Crystal; Space group; Functional; Result
VNbO4; I-4m2; GGA-PBEsol; net magnetic moment μ 0.3 μB per atom
ordered NiSb0.5As0.5; P-6m2; GGA-PBEsol; "a-axis lattice constant 3.762 angstrom; unit cell dimension c 5.022 angstrom; density 8.473 g/cm3; nearest-neighbor distance averaged over all atoms 2.454 angstrom; shortest nearest-neighbor distance 2.399 angstrom"